r2SCAN predicts that RuAl (Pm$\bar{3}$m) (under uniaxial compression along [111], all other stress components relaxed) has a Ru-Al bond length (most elongated or least shortened bond) under a compressive strain of 0% of 2.582 Å, a Ru-Al bond length (most elongated or least shortened bond) under a compressive strain of 0.8% of 2.584 Å, a Ru-Al bond length (most elongated or least shortened bond) under a compressive strain of 2% of 2.587 Å, a Ru-Al bond length (most elongated or least shortened bond) under a compressive strain of 4% of 2.593 Å, a Ru-Al bond length (most elongated or least shortened bond) under a compressive strain of 6% of 2.599 Å and a Ru-Al bond length (most elongated or least shortened bond) under a compressive strain of 8% of 2.605 Å.